Simulation summary

compound; system; functional; remark; binding energy to the surface (negative if bound) [eV]
SiMe3Cl adsorbed on hydroxylated monoclinic ZrO2(-111), with 2.3 terminal OH, 2.3 bridging OH and 2.3 H2O per nm²; coverage 0.75 per nm², intact; r2SCAN+rVV10; "not checked against measurements; at best metastable, as a reacted form is lower in r2SCAN+rVV10"; -0.68